Calculations on Cs3Ag3P2 (R-3m) with BLYP (remark: doubtful: it relaxed to a cell whose proportions differ from the given one's by over 8%) yield an orientationally averaged effective hole mass (harmonic average) of 0.911 m0.